First-principles data

CuAu-I ordered As2GaIn (P-4m2), S_As–Zn_Ga complex, In and Ga in alternate (001) planes (the real alloy is mostly random), charge 0, atom: S with 1 Ga at 2.45 Å, 1 Zn at 2.58 Å and 2 In at 2.62 Å, part of the defect by PBEsol ΔSCF on r2SCAN geometries (remark: such values missed their lab check, which had only other elements; one k-point can split like atoms by about 0.3 eV) => S 2p core-level binding energy shift relative to substitutional S on the As site in charge state +1 -0.33 eV